Within rev-vdW-DF2, tungsten sulfoselenide (R3m, no. 160) is found to have a density of 8.46 g/cm³ and an energy above competing phases of 12 meV/atom.
nickel oxide hydroxide (C2/c, no. 15) was studied in r²SCAN+U, where its formation energy equals -0.95 eV per atom. Measurements on NiO(OH) (phase not stated) find a formation enthalpy of -391.2 kJ/mol, or -1.014 eV/atom (298 K).
Within DFT (r2SCAN), Zr4FeAl2 (Cmmm) is found to have a formation energy of -0.30 eV per atom.
Within r²SCANh, TiSi$_2$O$_6$ (C2, no. 5) is found to have a volume of 14.2 Å³ per atom.
Within r²SCAN+U, LiNi$_4$O$_4$F (C2/m, no. 12) is found to have a formation energy of -1.56 eV per atom.
Within r²SCAN+U, BeCrF$_6$ (R-3, no. 148) is found to have a density of 3.66 g/cm³ and an energy above competing phases of 87 meV/atom.
Li2Fe3F8 (P-1) was studied in r²SCAN+U, where its volume equals 11.2 Å³ per atom.
RbNaTa$_2$O$_6$ (P4/mmm, no. 123) was studied in DFT (r2SCAN), where its formation energy equals -2.85 eV per atom.
Within DFT (r2SCAN), La$_2$H$_2$Se (P-3m1, no. 164) is found to have a volume of 20.5 Å³ per atom.
Within r²SCAN+U, CsCrF$_5$ (Immm, no. 71) is found to have a volume of 16.6 Å³ per atom.
LuCuTe$_2$ (P3m1, no. 156) was studied in DFT (r2SCAN), where its formation energy equals -0.96 eV per atom.
Lu2FeAlO6 (P21/c) was studied in DFT (r2SCAN), where its formation energy equals -3.17 eV per atom.